Computed values

The reaction O-H* + HfCl4 → O-HfCl3* + HCl at a full inhibitor layer of CF3C2H4SH (bound by CF3C2H4SH + OH* → C3H4SF3* + H2O; 3.3 per nm²) on a-HfO<sub>2</sub> slab with 6.7 surface OH per nm² (1.19 nm² periodic slab model) was studied in HSE06-D3(BJ)//r2SCAN+rVV10 (remark: not checked against measurements; one patch of a glass that a learned potential made), where its reaction energy with the products still adsorbed, referenced to the separated reactants equals -1.04 eV.
The reaction C4H7O* + H2O → C4H8O + OH* at a full inhibitor layer of butanoic acid (bound by nPrCOOH → C4H7O* + O* + ½ H2; 4.0 per nm²) on bare W(110) surface (1.48 nm² supercell, gas pressure 10 Pa) was studied in transition-state theory on r2SCAN+rVV10 (remark: this method missed its lab check on layers' densities and losses), where its activation energy for reaction out of the adsorbed state from the Arrhenius equation at 250 °C equals 0.34 eV, its log₁₀ of the Arrhenius prefactor for the surface reaction starting from the adsorbed state, in s⁻¹, at 250 °C equals 11.9, its log10 of the rate constant from the adsorbed state in s⁻¹ at 250 °C equals 8.6, its log10(k<sub>rev</sub>/s⁻¹) at 250 °C equals 3.0, its Arrhenius activation energy for desorption of the gaseous product at 250 °C equals 1.98 eV and its log10(ν<sub>des</sub> / s⁻¹) of the gaseous product at 250 °C equals 18.8.
ZrCl4 adsorbed on a full inhibitor layer of aniline (bound by aniline → C6H6N* + ½ H2; 4.5 per nm²), less one molecule per cell, on clean TiN(100) (1.78 nm² periodic slab model) was studied in transition-state theory on r2SCAN+rVV10 (remark: not checked against measurements; its electronic state is in doubt; with estimated vibrations), where its Arrhenius activation energy for molecular desorption (250 °C) equals 1.48 eV, its log10 of the desorption prefactor of the molecularly adsorbed species in s⁻¹ at 250 °C equals 18.2, its log10 of the molecular desorption rate constant in s⁻¹ at 150 °C equals 0.6, its log10 of the molecular desorption rate constant in s⁻¹ at 250 °C equals 4.0 and its log10 of the molecular desorption rate constant in s⁻¹ at 350 °C equals 6.3.
Within r2SCAN+rVV10, the reaction [C5H7O2]* + HfCp2Me2 → Me* + [C5H7O2]Hf(C5H5)2Me* (HfCp2Me2 = bis(cyclopentadienyl)dimethylhafnium) at a full inhibitor layer of acetylacetone (enol) (bound by Hacac → C5H7O2* + ½ H2; 2.7 per nm²) on bare Cu(111) surface (1.48 nm² periodic slab model) (remark: not checked against measurements) is found to have a reaction energy with the products still adsorbed, referenced to the separated reactants of -1.14 eV.
The reaction O-H* + AlMe2(OiPr) → O-AlMe(OiPr)* + CH4 (AlMe2(OiPr) = isopropoxodimethylaluminium) at a full inhibitor layer of bis(dimethylamino)dimethylsilane (bound by SiMe2(NMe2)2 + H* → SiC4H12N* + C2H7N; 2.1 per nm²) on amorphous SiO2 with 4.1 OH per nm² (1.45 nm² cell, gas at 10 Pa) was studied in transition-state theory on optB88-vdW//r2SCAN+rVV10 (remark: not checked against measurements; one patch of a glass that a learned potential made; the slab has a lower form; with estimated vibrations), where its log10 of the net rate per site in s⁻¹ at 150 °C, ignoring competing reactions equals -0.8.
The reaction O-H* + MoCl5 → O-MoCl4* + HCl on (OH + H)/Si(100)-(2×1) (1 OH and 1 H per dimer, all OH on the same side of the row) (1.18 nm² periodic slab model) was studied in optB88-vdW//r2SCAN+rVV10 (remark: not checked against measurements; other bonds change too), where its reaction energy with the products still adsorbed, referenced to the separated reactants equals -1.17 eV, its ΔE<sub>rxn</sub> (separated reactants → separated products) equals -0.82 eV and its desorption energy E<sub>des</sub> of the gas-phase product equals 0.35 eV.
The reaction MoCl5 → MoCl4* + Cl* at a full inhibitor layer of octylphosphonic acid (bound by OctPO3H2 → PC8H18O3* + ½ H2; 5.9 per nm²) on bare Mo(110) surface (1.54 nm² periodic slab model) was studied in rev-vdW-DF2//r2SCAN+rVV10 (remark: not checked against measurements; from a constrained structure, not a true saddle), where its apparent activation energy relative to the separated reactants equals 7.36 eV.
Within transition-state theory on r2SCAN+rVV10, the reaction C6H18NSi2* → CH2* + C5H16NSi2* at a full inhibitor layer of hexamethyldisilazane (bound by SiMe3(NHSiMe3) → Si2C6H18N* + ½ H2; 1.9 per nm²) on bare Ru(0001) surface (1.57 nm² periodic slab model) (remark: this method missed its lab check on layers' densities and losses; faster ways of decomposing weren't searched; the product can fall back, so it assumes a further step that takes 1 s; the products may lie far above their lowest places; with estimated vibrations) is found to have a log10 of the net rate per site in s⁻¹ at 150 °C, ignoring competing reactions of 5.3, a log10 of the net rate per site in s⁻¹ at 250 °C, ignoring competing reactions of 4.1, a log10 of the net rate per site in s⁻¹ at 350 °C, ignoring competing reactions of 3.4 and a log10 of the net rate per site in s⁻¹ at 450 °C, ignoring competing reactions of 2.8.